{"compound": "Sc₄InAlGa₂N₈", "space_group": "P2/m, no. 10", "method": "r2SCAN0", "remark": "doubtful: it includes the strain energy of another functional's geometry", "formation energy referenced to the P2/m phases of Sc₄InAl₃N₈ and Sc₄InGa₃N₈ [meV atom⁻¹]": 2.413}